baddeleyite-type HfO₂, Br-for-O substitution, 3-coordinate O site, mean O–Hf bond length 2.08 Å, spin-only moments 0 μB (charge +1) and 1 μB (charge 0)
functional: HSE06 hybrid DFT
remark: such energies were too low in their lab check
vertical photoionization energy (electron release from charge 0): 1.42 eV